r2SCAN, of the electrons alone, at long wavelengths gives Er2SiO5 (P21/c) a refraction index of 1.867 and a n_max − n_min of 0.027. Experiment gives Er2SiO5 (C2/c) a refractive index of 1.807 (at 589 nm, least principal value). r2SCAN, of the electrons alone, at long wavelengths predicts that tetragonal lanthanum oxytelluride (La2O2Te) (I4/mmm) has a refraction index of 2.486 and a n_max − n_min of 0.188.